[r2SCAN+rVV10] ZnBe₄Se₅ (zinc beryllium selenide) in C2, (103̄) facet: IP = 6.2 eV
[HSE06] Ni2CuGe3 in P63/mcm: atomic volume = 14 A^3/atom
[r²SCAN] LaMoSbO₆ in P4̄2₁m: atomic volume = 16 A^3/atom
[r²SCAN] intermetallic Co₂Zn in P4₃2₁2: shear elastic modulus = 67 GPa, Young's modulus (Y) = 175 GPa
[HSE06] tetragonal LiMnO₂ in I4₁/amd: theoretical E_gap = 3.6 eV
[r²SCAN] RbBaTa₂Nb₃O₉ in P4mm, (001) facet, slab: large: S adsorption energy (r2SCAN) = -1.33 eV, r2SCAN adsorption energy of H relative to that of S = 1.07 eV
[r2SCAN+U] Ca₄Ni₄CrO₃(PO₄)(P₂O₇)₃ in P1: formation enthalpy = -2.5 eV per atom
[r2SCAN+rVV10] Bi3O2Se3 in I4/mmm: theoretical band gap of the free-standing monolayer = 0.75 eV